DFT results

crystal; symmetry; system; functional; remark; net magnetic moment [μB/atom]; experiment
Re4S3Se2Te3; P3m1; -; PBE+D3(BJ); -; 0.1; -
rhombohedral LaSbFe₂O₆; R32, No. 155; -; PBE; -; 0.6; -
orthorhombic Mn₅FeSn₂; Amm2, No. 38; at 15 GPa; PBEsol; -; 1.2; -
hexagonal TlCuAl₂O₄; P-6m2, No. 187; -; LAK; -; 0.0; -
tetragonal Sr₂MnFeO₆; P4/mmm, No. 123; +1.5% biaxial strain in the (001) plane; r²SCAN+rVV10; -; 0.7; -
Ti3Mn3Sn2; P-6m2; -; PBEsol; doubtful; 0.7; -
MnCoPd3Ni3; P-4m2; -; r²SCAN+rVV10; -; 1.1; -
FePO4; Cmcm; +2% biaxial strain in the (001) plane; PBE; -; 0.8; -
AgFeGeO4; P6222; -; r2SCAN; -; 0.2; -
ferberite (iron(II) tungstate); P2/c, No. 13; +2% uniaxial strain along [001]; PBE; -; 0.7; -
L10 NiPt; -; -; PBE; -; 0.5; NiPt (disordered, Fm-3m): saturation moment per atom = 0.25 μB (disordered, vibrating sample magnetometer)
tetragonal Fe₆CoPt; P4/mmm, No. 123; -1% uniaxial strain along [110]; PBE; -; 2.3; -
cubic IrFeCoSi; F-43m, No. 216; -; PBEsol; -; 1.1; -
monoclinic KCoZn₃F₉; Cc, No. 9; -; PBE+U; -; 0.2; -
trigonal VSnPtSe₆; P3m1, No. 156; +1.5% uniaxial strain along [11-20], other dimensions held; LDA; -; 0.1; -
orthorhombic KCoGaF₆; Imma, No. 74; -; PBE+U; -; 0.0; -